K2ThO3 (C2/c): theory against experiment

### Density
| source | value | notes |
|---|---|---|
| expt. | 5.4 g/cm³ | monoclinic, Li2TiO3 type, experimental density |
| r²SCAN | 5.33 g/cm³ | calculated |
| r²SCAN+rVV10 | 5.42 g/cm³ | calculated |